First-principles data

r²SCAN+rVV10 predicts that NiPtBi6 (C2/m, No. 12) has a ΔEf of -0.1 eV per atom.
r²SCAN predicts that Ag2Ga4Al3 (P-1, No. 2) has a ΔEf of 0.1 eV per atom.
r²SCAN predicts that ScAm2TaO7 (Imma, No. 74) has a ΔEf of -3.4 eV per atom.
r²SCAN predicts that Zr3Ti2TaN6 (C2/m) has a ΔEf of -1.8 eV per atom.
r²SCAN+rVV10 gives Hg2BrF3 (C2/m, No. 12) a ΔEf of -1.4 eV per atom.
r²SCAN+rVV10 gives CsBeCrSe3 (Cmcm, No. 63) a ΔEf of -1.1 eV per atom.
r²SCAN predicts that Sr2NiCu3As4 (P-4m2) has a ΔEf of -0.6 eV per atom.
r²SCAN predicts that TiPtIn2 (Cmcm, No. 63) has a ΔEf of -0.4 eV per atom.
r²SCAN+U gives Sr8Mn3RuO16 (I4/mmm, No. 139) a ΔEf of -2.7 eV per atom.
r²SCAN+rVV10 predicts that C18H18O (P21, No. 4) has a ΔEf of -0.1 eV per atom.
r²SCAN predicts that Sr6Zn2In (Immm, No. 71) has a ΔEf of -0.2 eV per atom.
r²SCAN+U gives TlNiTc2O8 (C2/m, No. 12) a ΔEf of -1.5 eV per atom.
r²SCAN+rVV10 gives Ba8PtGa2 (C2/m, No. 12) a ΔEf of -0.3 eV per atom.
r²SCAN predicts that Ni7Ga (P-6m2, No. 187) has a ΔEf of -0.1 eV per atom.
r²SCAN gives Cs2KLuF6 (I4/m, No. 87) a ΔEf of -3.6 eV per atom.
r²SCAN gives Sc3Mg2Ga4 (C2/m, No. 12) a ΔEf of -0.5 eV per atom.
r²SCAN predicts that Cu4Zn4Al (I4/mmm) has a ΔEf of -0.1 eV per atom.
r²SCAN+U gives Ba2NiIr3O12 (C2/m, No. 12) a ΔEf of -1.4 eV per atom.
r²SCAN gives PdAu2Sn4 (C2/m, No. 12) a ΔEf of -0.2 eV per atom.
r²SCAN predicts that ScAgAlSn (Pmmm, No. 47) has a ΔEf of -0.4 eV per atom.
r²SCAN+U predicts that Fr2Np3O8(TeO3)2 (P-1, No. 2) has a ΔEf of -2.4 eV per atom.
r²SCAN predicts that ScRuRhIn (F-43m, No. 216) has a ΔEf of -0.6 eV per atom.
r²SCAN predicts that Sr2ScSbO6 (I4/m, No. 87) has a ΔEf of -3.0 eV per atom.
r²SCAN+rVV10 gives Ba3Bi2Sb4 (C2/m, No. 12) a ΔEf of -0.8 eV per atom.